Calculated properties

CH3Cl [Cmc2_1, orthorhombic], pressure: 1.5 GPa; HSE06+D3; longest distance from C to its first shell of neighbours: 1.086 Å; change in volume: -12.66 %
CoLaGe3 [I4mm, tetragonal]; PBEsol+DMFT; largest lasting moment of a d shell in the paramagnet: 0.070 μB; largest instantaneous moment of a d shell: 1.360 μB; mass enhancement of the quasiparticles: 1.129